Calculated properties

[DFT-HSE06] SrCaAuAl [Amm2] (remark: doubtful: it includes the strain energy of another functional's geometry): heat of formation = -0.45 eV per atom
[HSE12s] Ba2CuZnO4 [P4/mmm, No. 123]: density of states N(E) averaged over approximately EF ± 0.4 eV = 0.077 states/eV per atom
[DFT-PBEsol] BaMnIrAs2 [I-4m2, No. 119], neutral vacant Mn site, pure-element reservoirs, 25-atom supercell (remark: not the ground state): defect formation energy = 0.61 eV
[vdW-DF-cx] Hf5Nb3CN7 [Pm, No. 6]: density of states N(E) averaged over approximately EF ± 0.4 eV = 0.380 states/eV per atom